cubic TiV₃N₄ (space group Pm3̄m, no. 221)
functional: r2SCAN meta-GGA
DOS at the Fermi level: 0.49 per eV per atom

monoclinic KC₂N₃ (space group P2₁/c, no. 14)
functional: r2SCAN meta-GGA
average electron effective mass: 19.00 m_0

rhombohedral MgAm₆WO₁₂ (space group R3̄, no. 148)
functional: r²SCAN+U
average volume per atom: 14.8 Å³ per atom

orthorhombic YMgB₁₄ (space group Imma, no. 74)
functional: r2SCAN meta-GGA
450 nm reflectance: 30 %
550 nm reflectance: 24 %
633 nm reflectance: 22 %
650 nm reflectance: 23 %